formula, system, functional, remark, ¹⁷O quadrupolar coupling constant C_Q [MHz]
amorphous InGaZnO4 of low density (4.75 g/cm³), "O atom (bonded to 2 In and 2 Ga at 1.88 to 2.39 Å), defect-free, quenched sample 7", LAK on r²SCAN geometries, such values missed their lab check; a learned potential made the glass, 3.37